DFT results

Formula  Symmetry  System  Functional  Result
YAP (yttrium monoaluminate)  -  -  HSE06 hybrid DFT  computed VBM–CBM gap 7.4 eV
Mg$_2$Ru$_5$Sn$_3$  C2/m, No. 12  compare: mixture  RPBE  volume V from the Hammer–Hansen–Nørskov functional (RPBE) 16.50 Å³ per atom; E$_{form}$ (GGA-RPBE) -0.085 eV per atom
Hf$_2$O$_3$(SeO$_3$)  P2$_1$/c, No. 14  -  HSE06 hybrid DFT  ΔE$_f$ -2.5 eV per atom
double perovskite Sr$_2$InSbO$_6$  -  -  HSE06 hybrid DFT  average volume per atom 13 Å³ per atom
ordered Hg$_{0.5}$Cd$_{0.5}$Se  C2/c, No. 15  -  r2SCAN+rVV10  ΔE$_f$ -0.5 eV per atom
CrV(BO$_3$)$_2$  R$\bar{3}$, No. 148  -  HSE06 hybrid DFT  computed direct band gap 3.37 eV; ρ 4.17 g/cm3
YGaAl  Pnma, No. 62  -  r2SCAN meta-GGA  ρ 5.02 g/cm3; energy above the convex hull of competing phases 28 meV/atom; cohesive energy of the solid 4.17 eV per atom; Fermi-level density of states 0.56 per eV per atom
Sr3Ca3P4  R32  -  LAK  average volume per atom 32 Å³ per atom